DFT results

RuO3* → RuO2* + O* on Ru(0001) precovered with 7.9 CO/nm², 1.02 nm² cell
functional: harmonic transition-state theory on RPBE//rev-vdW-DF2
remark: any barrier to entering the layer is left out
log10 of the reactive sticking coefficient at 300 °C, neglecting site blocking by the layer: 0.0

MoOCl4(ads) → MoOCl3(ads) + Cl(ads) on Mo(110) at an O precoverage of 10.7 nm⁻², 1.12 nm² cell
functional: harmonic transition-state theory on optB88-vdW//rev-vdW-DF2
remark: the same calculation in rev-vdW-DF2 missed its lab check on clean surfaces' barriers; the layer has a lower arrangement that the search missed; the barrier may be far too high, as the path may not begin at the reactant's lowest pose; the layer rearranges into a higher form than its reference, and a lower one may exist; a lower path, on which other bonds change too, may exist; may be too fast, as any rise to the separated fragments isn't counted
log10 of the reactive sticking coefficient at 300 °C, neglecting site blocking by the layer: 0.0

dissociation of adsorbed Rh(CH2CHCH2)3 to adsorbed Rh(CH2CHCH2)2 and CH2CHCH2 on the Rh(111) surface with NH preadsorbed at a coverage of 5.7 nm⁻², 1.57 nm² cell
functional: harmonic transition-state theory on r2SCAN+rVV10//rev-vdW-DF2
remark: the same calculation in rev-vdW-DF2 missed its lab check on clean surfaces' barriers; any barrier to entering the layer is left out; no saddle, and the path may rise further; the slab's lower magnetic state isn't used; may be too fast, as any rise to the separated fragments isn't counted
log10 of the reactive sticking coefficient at 300 °C, neglecting site blocking by the layer: -2.5